Calculated properties

tetragonal TiAg2 (space group P4/nmm, No. 129) by DFT-r2SCAN → net moment 0.00 μB per atom
tetragonal Fe11Co5 (space group P4/mmm, No. 123) by DFT-r2SCAN → net moment 2.42 μB per atom
YMgTl (space group P63/mmc) by DFT-r2SCAN → net moment 0.00 μB per atom
ilmenite magnesium metastannate by r²SCANh → net moment 0.00 μB per atom